Computed values

## AcZnGa3 (I4mm)
r2SCAN+rVV10 results
total magnetic moment per atom: 0.00 μ_B/atom

## GaO(CH4N2)(CH4PO3N2)(CH5PO3N2)2(OH)2 (P1)
r2SCAN+rVV10 results
remark: the magnetic order is undecided
total magnetic moment per atom: 0.04 μ_B/atom

## Bi16Zr7SnO40 (Cm)
r2SCANh results
total magnetic moment per atom: 0.00 μ_B/atom

## cubic SrSnO3
r2SCAN+rVV10 results
total magnetic moment per atom: 0.00 μ_B/atom

## Rh5HgGa4 (P4/mmm)
r²SCAN results
total magnetic moment per atom: 0.00 μ_B/atom

## CuHg2InS4 (Pmn2_1)
r2SCAN+rVV10 results
total magnetic moment per atom: 0.00 μ_B/atom

## NaV2O4 (Pmmn)
r2SCAN+U results
remark: the magnetic order is undecided
total magnetic moment per atom: 0.43 μ_B/atom

## InSbO4 (Cmmm)
HSE06+D3 results
total magnetic moment per atom: 0.00 μ_B/atom

## Mg2BiN (Cmcm)
r²SCAN results
total magnetic moment per atom: 0.00 μ_B/atom

## Cu16Zn7CrSn8Se24S8 (P1)
r²SCAN results
remark: the magnetic order is undecided
total magnetic moment per atom: 0.06 μ_B/atom

## YU2O7 (I4)
r²SCAN results
remark: the magnetic order is undecided
total magnetic moment per atom: 0.10 μ_B/atom

## LiMgPdSn (F-43m)
r²SCAN results
total magnetic moment per atom: 0.00 μ_B/atom